First-principles data

At the DFT (PBE) level, the V_Co[0] defect (site 1 of 3) in Fe6Co5Ni (space group Pmmm, #47) (periodic cell with 24 atoms) shows a density of states within about 0.4 eV of the Fermi level of 0.797 states/eV per atom, a spin polarisation near the Fermi level of -60.94 %, a net spin moment of the cell of 50.47 μB and a largest spin moment on one atom of 2.839 μB. According to DFT (PBEsol), Si2GeC (space group P-4m2, #115) has a density of states within about 0.4 eV of the Fermi level of 0.191 states/eV per atom. According to DFT (PBEsol), Ga substituting for Si (next to 1 Si and 3 Sn) in Sn2GeSi (space group P3m1) (25% Ga) has a density of states within about 0.4 eV of the Fermi level of 0.188 states/eV per atom. At the DFT (PBEsol) level, Ta substituting for Hf (site 1 of 2) in Hf4NbN5 (space group R-3m) (8.33% Ta) shows a density of states within about 0.4 eV of the Fermi level of 0.305 states/eV per atom. According to DFT (r2SCAN), the Ru_Y[0] defect in YRu3B2 (space group P6/mmm, #191) (periodic cell with 36 atoms) has a density of states within about 0.4 eV of the Fermi level of 0.609 states/eV per atom. At the DFT (PBE) level, the V_Fe[0] defect in elemental iron (Fe) (space group I4/mmm, #139) (periodic cell with 32 atoms) shows a density of states within about 0.4 eV of the Fermi level of 1.295 states/eV per atom, a spin polarisation near the Fermi level of 0.02 %, a net spin moment of the cell of 2.547 μB and a largest spin moment on one atom of 2.063 μB. At the DFT (r2SCAN) level, the Si_In defect (site 1 of 2) in ordered In0.75Ga0.25Te (space group P-1, #2) (substituted fraction x = 1/12) shows a density of states within about 0.4 eV of the Fermi level of 0.396 states/eV per atom. According to BLYP, Ti8C5 (space group R-3m) has a density of states within about 0.4 eV of the Fermi level of 0.534 states/eV per atom. According to DFT (r2SCAN), the C_i[0] defect in bct elemental tin (space group I4/mmm, #139) (periodic cell with 32 atoms) (remark: doubtful: the k-mesh, or the interpolation on it, may be too coarse) has a density of states within about 0.4 eV of the Fermi level of 0.529 states/eV per atom. At the DFT (PBE) level, the Cd_i[0] defect in Pd5CdAs (space group P4/mmm, #123) (periodic cell with 28 atoms) shows a density of states within about 0.4 eV of the Fermi level of 0.312 states/eV per atom. According to PBE+D3(BJ), the P_S defect (next to 3 Mo) in TaMoS4 (space group P-6m2, #187) (substituted fraction x = 1/16) (remark: doubtful) has a density of states within about 0.4 eV of the Fermi level of 0.442 states/eV per atom. At the DFT (PBEsol) level, a neutral Pt vacancy in Ti2PtNiSi2 (space group Pmn21) (24-atom cell) shows a density of states within about 0.4 eV of the Fermi level of 0.588 states/eV per atom. At the SCAN level, VMoCo2Si2 (space group P-4m2, #115) (remark: doubtful) shows a density of states within about 0.4 eV of the Fermi level of 0.728 states/eV per atom. According to optB88-vdW, the V_Ba[0] defect in Ba2BiSb2 (space group C2/m, #12) (periodic cell with 25 atoms) has a density of states within about 0.4 eV of the Fermi level of 0.469 states/eV per atom. According to DFT (LDA), TaWMo2P4 (space group Pmm2, #25) has a density of states within about 0.4 eV of the Fermi level of 0.382 states/eV per atom. At the DFT (r2SCAN) level, GaAlNP (space group R3m, #160) shows a density of states within about 0.4 eV of the Fermi level of 0.110 states/eV per atom. According to PBE+D3(BJ), the Br_Te defect in TaMoS2Te2 (space group P-6m2, #187) (substituted fraction x = 1/8) has a density of states within about 0.4 eV of the Fermi level of 0.435 states/eV per atom. At the rVV10 level, In substituting for Cu in Cu2Al3 (space group P-3m1) (1 in 12) shows a density of states within about 0.4 eV of the Fermi level of 0.314 states/eV per atom. According to DFT (PBE), the O_i[0] defect in beta-tin elemental silicon (space group I41/amd, #141) (periodic cell with 32 atoms) (remark: doubtful: the k-mesh, or the interpolation on it, may be too coarse) has a density of states within about 0.4 eV of the Fermi level of 0.370 states/eV per atom. At the DFT (PBEsol) level, the Pt_Ag defect in KMo2AgC2 (space group P-6m2, #187) (substituted fraction x = 1/4) shows a density of states within about 0.4 eV of the Fermi level of 0.665 states/eV per atom. According to DFT (r2SCAN), PtHg4 (space group Im-3m) has a density of states within about 0.4 eV of the Fermi level of 0.171 states/eV per atom. At the DFT (PBEsol) level, the V_Pt[0] defect in PtNiAl3 (space group Cm, #8) (-0.5% biaxial strain in the (11-20) plane, 30-atom supercell) shows a density of states within about 0.4 eV of the Fermi level of 0.275 states/eV per atom. According to DFT (PBEsol), Ba2Ni5Ge4 (space group C2/m, #12) has a density of states within about 0.4 eV of the Fermi level of 0.592 states/eV per atom. At the RPBE level, Ba2Mg (space group I4/mcm, #140) shows a density of states within about 0.4 eV of the Fermi level of 1.242 states/eV per atom.